First-principles data

With mBEEF, we obtain for Pb₂Sn₂MgCdSe₆ in No. 5 (remark: doubtful: it includes the strain energy of another functional's geometry) an E_mix (ref. PbSnCdSe₃ and PbSnMgSe₃, both Imm2) of -2.111 meV atom⁻¹.